We ran PBE+D3(BJ) on Ga2SeS (P3m1) (-4.5% biaxial strain in the (0001) plane) and found that its volume is 22 Å³/atom.

We ran DFT-PBEsol on tetragonal ZrTiSr2O6 (P4/mmm) and found that its volume is 13 Å³/atom.

When monoclinic Ni4Si3Ge (Pm) (biaxial ε∥ = -0.75%, (001) plane) is calculated with DFT-PBE, the volume is 13 Å³/atom.

We ran DFT (r2SCAN) on hexagonal Zr3Ge3N8 (P-6) and found that its volume is 15 Å³/atom.